Calculated properties

Compound; Case; Functional; Remark; Result
amorphous oxide of Ga and Zn in the atomic ratio 1:1; "O atom (neighbours Ga at 1.81 Å (which has 4 O), Zn at 1.87 Å (3 O), Zn at 1.93 Å (4 O); 3.08 Å from the defect) at an O vacancy (charge +2; the missing O was bonded to 3 Ga; nearest metals Ga at 1.8 Å, Ga at 2.2 Å, Ga at 2.5 Å, Zn at 2.9 Å and Zn at 3.8 Å), 1 eV broadening, energy scale calibrated to ZnO's measured peak"; LAK with a full core hole on r2SCAN geometries; "not checked against measurements; a learned potential made the glass; includes a lasting rearrangement of the glass"; "absolute height of the 1st of 5 peaks in the oxygen K-edge absorption spectrum 0.90 Mb; O K-edge absorption cross section at the 2nd of 5 peaks 1.02 Mb; O K-edge XANES intensity at the top of peak 3 of 5 (as a cross section) 0.51 Mb; O K-edge NEXAFS peak height (absolute cross section, 4th of 5 peaks) 0.49 Mb; O K-edge NEXAFS peak height (absolute cross section, 5th of 5 peaks) 0.43 Mb"
low-density amorphous structure of InGaZnO4 at 5.24 grams per cubic centimetre; "O atom (neighbours Zn at 1.83 Å (which has 3 O), Zn at 1.86 Å (4 O), Zn at 1.91 Å (4 O); 2.89 Å from the defect) at an O vacancy (charge +2; the missing O was bonded to 1 In, 1 Ga and 1 Zn; nearest metals Zn at 2.2 Å, Ga at 3.0 Å, Zn at 3.4 Å, In at 3.4 Å and Zn at 3.4 Å), 1 eV broadening, energy scale calibrated to ZnO's measured peak"; r2SCAN with a full core hole; "not checked against measurements; a learned potential made the glass; the structure isn't a minimum in HSE06; includes a lasting rearrangement of the glass"; "absolute height of the 1st of 2 peaks in the oxygen K-edge absorption spectrum 0.85 Mb; O K-edge absorption cross section at the 2nd of 2 peaks 0.52 Mb"
amorphous oxide of Ga and Zn in the atomic ratio 2:1; O atom (neighbours Ga at 1.83 Å (which has 4 O), Ga at 1.87 Å (4 O), Ga at 2.04 Å (5 O)), defect-free, quenched sample 1, 1 eV broadening, energy scale calibrated to ZnO's measured peak; r2SCAN with half a core hole; "not checked against measurements; a learned potential made the glass"; "absolute height of the 1st of 2 peaks in the oxygen K-edge absorption spectrum 0.84 Mb; O K-edge absorption cross section at the 2nd of 2 peaks 1.03 Mb"
amorphous oxide of In and Ga in the atomic ratio 2:1; "O atom (neighbours In at 2.05 Å (which has 6 O), In at 2.12 Å (6 O), In at 2.17 Å (6 O), In at 2.65 Å (5 O); 2.75 Å from the defect) at an O vacancy (charge 0; the missing O was bonded to 2 In and 1 Ga; nearest metals In at 1.6 Å, Ga at 1.7 Å, In at 2.6 Å, In at 3.3 Å and In at 3.6 Å), 1 eV broadening, energy scale calibrated to ZnO's measured peak"; r2SCAN with a full core hole; "not checked against measurements; a learned potential made the glass"; "absolute height of the 1st of 3 peaks in the oxygen K-edge absorption spectrum 1.03 Mb; O K-edge absorption cross section at the 2nd of 3 peaks 0.65 Mb; O K-edge XANES intensity at the top of peak 3 of 3 (as a cross section) 0.71 Mb"
amorphous In-Ga-Zn-O (In:Ga:Zn = 2:1:3); O atom (neighbours Zn at 1.91 Å (which has 4 O), Zn at 1.91 Å (4 O), In at 2.02 Å (5 O)), defect-free, quenched sample 5, 1 eV broadening, energy scale calibrated to ZnO's measured peak; r2SCAN with a full core hole; "not checked against measurements; a learned potential made the glass"; "absolute height of the 1st of 3 peaks in the oxygen K-edge absorption spectrum 0.96 Mb; O K-edge absorption cross section at the 2nd of 3 peaks 0.90 Mb; O K-edge XANES intensity at the top of peak 3 of 3 (as a cross section) 0.47 Mb"
amorphous oxide of Ga and Zn in the atomic ratio 5:1; O atom (neighbours Ga at 1.89 Å (which has 4 O), Ga at 1.92 Å (4 O), Ga at 1.97 Å (6 O), Zn at 2.07 Å (6 O)), defect-free, quenched sample 3, 1 eV broadening, energy scale calibrated to ZnO's measured peak; r2SCAN with a full core hole; "not checked against measurements; a learned potential made the glass"; "absolute height of the 1st of 3 peaks in the oxygen K-edge absorption spectrum 1.42 Mb; O K-edge absorption cross section at the 2nd of 3 peaks 0.89 Mb; O K-edge XANES intensity at the top of peak 3 of 3 (as a cross section) 0.54 Mb"
amorphous oxide of In and Ga in the atomic ratio 1:2; "O atom (neighbours Ga at 1.83 Å (which has 4 O), Ga at 1.85 Å (4 O), In at 2.09 Å (6 O); 3.5 Å from the defect) at an O vacancy (charge +2; the missing O was bonded to 1 In and 2 Ga; nearest metals In at 2.4 Å, Ga at 2.5 Å, Ga at 2.6 Å, Ga at 2.8 Å and Ga at 3.2 Å), 1 eV broadening, energy scale calibrated to ZnO's measured peak"; r2SCAN with a full core hole; "not checked against measurements; a learned potential made the glass; includes a lasting rearrangement of the glass"; "absolute height of the 1st of 3 peaks in the oxygen K-edge absorption spectrum 0.97 Mb; O K-edge absorption cross section at the 2nd of 3 peaks 1.14 Mb; O K-edge XANES intensity at the top of peak 3 of 3 (as a cross section) 0.39 Mb"
amorphous oxide of Ga and Zn in the atomic ratio 1:2; O atom (neighbours Ga at 1.81 Å (which has 4 O), Ga at 1.83 Å (4 O), Zn at 2.01 Å (4 O)), defect-free, quenched sample 3, 1 eV broadening, energy scale calibrated to ZnO's measured peak; LAK with a full core hole on r2SCAN geometries; "not checked against measurements; a learned potential made the glass"; cross-section at the top of the only O K-edge NEXAFS peak 1.11 Mb
amorphous oxide of Ga and Zn in the atomic ratio 1:5; O atom (neighbours Ga at 1.88 Å (which has 4 O), Zn at 1.91 Å (4 O), Zn at 2.04 Å (5 O), Zn at 2.12 Å (5 O)), defect-free, quenched sample 3, 1 eV broadening, energy scale calibrated to ZnO's measured peak; r2SCAN with half a core hole; "not checked against measurements; a learned potential made the glass"; cross-section at the top of the only O K-edge NEXAFS peak 1.16 Mb
amorphous In-Ga-Zn oxide (In:Ga:Zn = 2:3:1); O atom (neighbours Ga at 1.84 Å (which has 4 O), Ga at 1.86 Å (4 O), Zn at 2.01 Å (5 O)), defect-free, quenched sample 3, 1 eV broadening, energy scale calibrated to ZnO's measured peak; LAK with a full core hole on r2SCAN geometries; "not checked against measurements; a learned potential made the glass"; "absolute height of the 1st of 3 peaks in the oxygen K-edge absorption spectrum 0.80 Mb; O K-edge absorption cross section at the 2nd of 3 peaks 1.20 Mb; O K-edge XANES intensity at the top of peak 3 of 3 (as a cross section) 0.38 Mb"
amorphous In-Ga-Zn-O (In:Ga:Zn = 2:1:2); mean spectrum of 8 random O atoms, defect-free, quenched sample 5, 1 eV broadening, energy scale calibrated to ZnO's measured peak; r2SCAN with a full core hole; "not checked against measurements; a learned potential made the glass"; cross-section at the top of the only O K-edge NEXAFS peak 0.94 Mb
amorphous In-Ga-Zn-O (In:Ga:Zn = 5:1:6); O atom (neighbours Ga at 1.89 Å (which has 4 O), Zn at 1.96 Å (4 O), In at 2.24 Å (5 O), Zn at 2.27 Å (5 O)), defect-free, quenched sample 6, 1 eV broadening, energy scale calibrated to ZnO's measured peak; r2SCAN with half a core hole; "not checked against measurements; a learned potential made the glass"; "absolute height of the 1st of 3 peaks in the oxygen K-edge absorption spectrum 1.13 Mb; O K-edge absorption cross section at the 2nd of 3 peaks 0.94 Mb; O K-edge XANES intensity at the top of peak 3 of 3 (as a cross section) 0.41 Mb"
amorphous oxide of In and Zn in the atomic ratio 2:1; "O atom (neighbours In at 2.17 Å (which has 6 O), In at 2.20 Å (3 O), In at 2.23 Å (6 O), In at 2.34 Å (6 O); 3.5 Å from the defect) at an O vacancy (charge 0; the missing O was bonded to 3 In; nearest metals In at 1.7 Å, In at 1.8 Å, In at 2.8 Å, In at 3.3 Å and In at 3.7 Å), 1 eV broadening, energy scale calibrated to ZnO's measured peak"; r2SCAN with a full core hole; "not checked against measurements; a learned potential made the glass"; "absolute height of the 1st of 3 peaks in the oxygen K-edge absorption spectrum 0.81 Mb; O K-edge absorption cross section at the 2nd of 3 peaks 0.90 Mb; O K-edge XANES intensity at the top of peak 3 of 3 (as a cross section) 0.82 Mb"
amorphous In-Ga-Zn oxide (In:Ga:Zn = 10:1:1); O atom (neighbours Zn at 2.02 Å (which has 4 O), In at 2.05 Å (5 O), In at 2.12 Å (6 O)), defect-free, quenched sample 6, 1 eV broadening, energy scale calibrated to ZnO's measured peak; LAK with a full core hole on r2SCAN geometries; "not checked against measurements; a learned potential made the glass"; "absolute height of the 1st of 3 peaks in the oxygen K-edge absorption spectrum 0.89 Mb; O K-edge absorption cross section at the 2nd of 3 peaks 0.92 Mb; O K-edge XANES intensity at the top of peak 3 of 3 (as a cross section) 0.42 Mb"